Calculated properties

Ba2AlTaO6 (space group P4/mmm, tetragonal) was studied in HSE06@PBE, where its calculated smallest direct gap equals 3.168 eV.